DFT results

Crystal  Symmetry  Case  Theory  Remark  Result  experimental value
PoGa2Se4  I4/m  -  DFT (LDA)  -  volume 25.2 Å³/atom  -
PtCo₂Ir  P4/nmm  (100)-oriented surface, 3.7 Å thin film  MACE-MPA-0 (machine-learned potential)  -  surface energy 2.35 J/m2  -
Na₄H₄Cl₅F₃  Cm  -  r2SCAN+D3(BJ)  doubtful: it includes the strain energy of another functional's geometry  formation energy -1.74 eV/atom  -
fcc Au  -  (101̄1)-oriented surface, 12.1 Å thin film  DFT (r2SCAN)  -  surface energy 0.91 J/m2  Au (Fm-3m): mean surface energy 1.35 J/m² (solid-vapor interface)
IrTi₂Ge₂  P4/mnc  (100)-oriented surface, 6.4 Å thin film  DFT-PBEsol  -  work function 3.89 eV  -
NbTi₄HfN₆  Pm  neutral N vacancy (next to 1 Hf and 5 Ti), 24 atoms/cell  r2SCAN+SOC  -  density of states within about 0.4 eV of the Fermi level 0.393 states/eV per atom  -
TiAuZn2  Fm-3m  -  DFT-PBEsol  -  volume 14.8 Å³/atom  -
Sc6Ga2N  Fm-3m  (111) surface, 5.0 Å film  r2SCAN+rVV10  -  density of states within about 0.2 eV of the Fermi level 1.216 states/eV per atom  -